First-principles data

transition-state theory on r2SCAN+rVV10 gives the reaction RuEt(CO)2* + H2 → RuH(CO)2* + C2H6 on amorphous HfO2 with 6.7 OH per nm², carrying the product of O-H* + RuCpEt(CO)2 → O-RuEt(CO)2* + CpH (1.19 nm² cell, gas at 10 Pa) (remark: not checked against measurements; one patch of a glass that a learned potential made; the precursor's own reaction is doubtful) a log kb (base 10, backward reaction, s⁻¹) at 250 °C of 2.6 and a log10 of the reactive uptake coefficient at 250 °C of -6.8.

transition-state theory on optB88-vdW//r2SCAN+rVV10 gives MoCl5 adsorbed on a full inhibitor layer of 2,2,6,6-tetramethyl-3,5-heptanedione (enol) (bound by Hthd → C11H19O2* + ½ H2; 1.7 per nm²), less one molecule per cell, on bare TiN(100) (1.78 nm² cell, gas at 10 Pa) (remark: not checked against measurements; its electronic state is in doubt; with estimated vibrations) a log10 of the equilibrium site occupancy (fraction of sites) by the intact molecule at 400 °C, neglecting reactions of 0.0.